{"compound": "single Zr adatom at a square-microfacet (A-type) step on the Pd(111) surface", "method": "RPBE", "remark": "the adatom is metastable, as it's lower once it enters or rearranges the surface; the slab's magnetism may be an artefact", "E(step foot) − E(terrace) [eV]": -1.235}